According to DFT (r2SCAN), ScTa2NbC4 [P2/m] has a bulk modulus of 287 GPa. At the r2SCAN+rVV10 level, intermetallic SrCdBi2 [I4/mmm] shows a bulk modulus of 38 GPa. According to DFT (r2SCAN), Ba2Rh5Ge4 (barium rhodium germanide) [Fmmm] has a bulk modulus of 106 GPa. According to DFT (r2SCAN), BaEr2O4 (barium erbium oxide) [Pnma] has a bulk modulus of 133 GPa. According to DFT (r2SCAN), intermetallic Hf2ZrMn9 [R-3m] has a bulk modulus of 80 GPa. According to DFT (r2SCAN), Bi3ScCr2O12 (bismuth scandium chromium oxide) [C2/c] has a bulk modulus of 71 GPa. According to DFT (r2SCAN), Cu2ZrTeS2 [C2/m] has a bulk modulus of 37 GPa. According to DFT (r2SCAN), Ni4Rh [I4/m] has a bulk modulus of 225 GPa. According to DFT (r2SCAN), intermetallic Nb3RhIr2 [P4/mmm] has a bulk modulus of 262 GPa. At the r2SCAN+rVV10 level, SrBi2O(BO3)2 [P63/m] shows a bulk modulus of 82 GPa. At the DFT (r2SCAN) level, intermetallic Ta6Rh5Pt [Immm] shows a bulk modulus of 259 GPa. According to DFT (r2SCAN), MgP8N14 [Cmcm] has a bulk modulus of 124 GPa.